BaNb$_{2}$O$_{6}$Sr in P4/mmm; optB86b-vdW; calculated band gap 0.00 eV
B4 zinc monoxide, neutral oxygen vacancy ($\mathrm{V_{O}}$), 36-atom cell; GGA-PBE; mean outward shift of the defect site's first shell of neighbours -0.181 Å; largest shift of a host atom 0.211 Å
platinum disulphide (PtS$_{2}$) in Pnnm, (001)-oriented surface, 3.7 Å film; GGA-PBEsol; mean distance to the nearest neighbour 2.141 Å; distance between the film's outermost nuclei 1.546 Å; shortest distance between two atoms 2.109 Å
Ca$_{4}$OPSb (100) in I4mm, 9.1 Å film; GGA-PBEsol; ionization energy 2.64 eV
PdSi$_{2}$Ti in P2$_{1}$/m; vdW-DF-cx; calculated band gap 0.00 eV
InO$_{7}$ScSi$_{2}$ in C2, silicon-site gallium ($\mathrm{Ga_{Si}}$), 1 in 6; r²SCAN+D3(BJ)-ATM (remark: doubtful: it includes the strain energy of another functional's geometry); substitution energy 5.92 eV
ordered InP$_{0.5}$As$_{0.5}$ (11$\bar{2}$0) in R3m, 4.2 Å film; r²SCAN; electron affinity 3.49 eV
Bi2Se3 in Pnma, (100) surface, 11.6 Å film; PBEsol+D3; calculated band gap 0.99 eV; vs measured: bulk Bi2Se3 (tetradymite, R-3m): band gap = 0.27 eV (298 K)
fcc iridium (110), 8.2 Å film; GGA-PBE; mean distance to the nearest neighbour 2.624 Å; distance between the film's outermost nuclei 6.552 Å; shortest distance between two atoms 2.609 Å
elemental iron (Fe) in Fm$\bar{3}$m, (001)-oriented surface, 6.8 Å film; GGA-PBE (remark: doubtful); largest spin moment on one atom 2.649 μB
ordered GeTe$_{0.5}$S$_{0.5}$, freestanding sheet; GGA-PBE; mean distance to the nearest neighbour 2.511 Å; height between the outermost atoms 3.157 Å; lattice constant a 5.945 Å; lattice constant b 5.999 Å; mean distance from S to its 3 nearest neighbours 2.457 Å; mean distance from Te to its 3 nearest neighbours 2.889 Å
Ge$_{3}$Ni$_{2}$ in P$\bar{3}$m1; WC (remark: doubtful: it includes the strain energy of another functional's geometry); energy of formation -0.06 eV/atom
VTaC2 in P4/mmm, (110) surface, 6.5 Å film; GGA-PBEsol; density of states within about 0.2 eV of the Fermi level 0.673 states/eV per atom
HfMgN$_{2}$ (110) in I$\bar{4}$2d, 3.4 Å film; GGA-PBE; mean distance to the nearest neighbour 1.961 Å; distance between the film's outermost nuclei 1.866 Å; shortest distance between two atoms 1.927 Å
GdFeO3-type barium zirconium trisulfide, sulfur-site chlorine ($\mathrm{Cl_{S}}$) (4-fold site), 8.33% Cl; GGA-PBEsol; lattice constant a 7.055 Å; lattice constant b 9.953 Å; lattice constant c 6.941 Å; mean distance from the doped site to its 2 nearest neighbours 2.638 Å; change in volume per atom 0.106 %
CoMo$_{2}$ (101) in I4/mcm, 5.5 Å film; GGA-PBEsol; density of states within about 0.2 eV of the Fermi level 1.379 states/eV per atom